CdZn6S7 (cadmium zinc sulfide) in R3m was studied in Stillinger-Weber (force field) (remark: without LO-TO splitting), where its highest optical phonon frequency at Γ equals 466 cm⁻¹. intermetallic Li3Ga in Fm-3m (-3.6% biaxial strain in the (110) plane) was studied in PET-OMat-S (machine-learned potential), where its lowest zone-center optical phonon frequency (negative if imaginary) equals 206.2 cm⁻¹. In4GaP3Bi2 in Imm2 was studied in r²SCAN, where its ρ_calc equals 5.919 g/cm^3, its mean nearest-neighbour (NN) spacing equals 2.633 Å, its a-axis length equals 4.322 Å, its length of lattice vector b equals 4.356 Å, its lattice parameter c equals 30.99 Å and its average Bi-site bond length (4 nearest neighbors) equals 2.815 Å. ZrCu2Hg in Fm-3m (on the lattice of ZrCu2Zn) was studied in r²SCAN (remark: without LO-TO splitting), where its highest optical phonon frequency at Γ equals 236 cm⁻¹.